Computed values

[DFT (r2SCAN)] ordered AgTe0.5S1.5 in Cc: formation energy = -0.11 eV/atom
[rVV10] MgCd3At8 in I-42m: formation energy = -0.68 eV/atom
[r2SCAN+rVV10] LuBr2Cl in P1: hole mass (harmonic mean over directions) = 1.141 m_e
[DD-r2SCANH] Ca6ZrSe8 in Fm-3m, -2.25% biaxial strain in the (001) plane, other dimensions held: calculated band gap = 3.01 eV
[DD-r2SCANH+SOC] Cd4HgS4Te in Imm2, -2% biaxial strain in the (001) plane: calculated band gap = 1.09 eV
[hybrid DFT (HSE06)] Ga4SbPBi2 in I-4: calculated band gap = 0.00 eV
[vdW-DF2] Sr2CaSnO in P4/mmm (remark: doubtful: the cell and its end members may not have kept one structure): energy of mixing from Ca3SnO and Sr3SnO in the Pm-3m structure = 20.76 meV/atom
[PET-OMat-S (machine-learned potential)] CdSnO3 in R3c: elastic Debye temperature = 447.1 K